BaGeCO (space group P3m1), lattice fixed to that of PbGeCO | LAK | theoretical band gap 0.30 eV
SnMgO3 (space group R3c), -3% strain applied along the [0001] axis | rigid-ion Morse (force field) | E(ε) − E(0) 7.146 meV atom⁻¹ | σ_uniaxial (tensile > 0) -6.678 GPa
ScGa3O6 (space group Cm) | DFT (PBEsol) | unit-cell parameter a 12.54 Å | cell parameter along the b axis 3.109 Å | cell length c 5.885 Å | density 5.205 g/cm3 | nearest-neighbor distance averaged over all atoms 1.879 Å | angle between the a and c axes of the conventional cell 103.2 °
Co3PtGeSi3 (space group R3) | DFT (r2SCAN) | density of states N(E) averaged over approximately EF ± 0.2 eV 0.442 states/eV per atom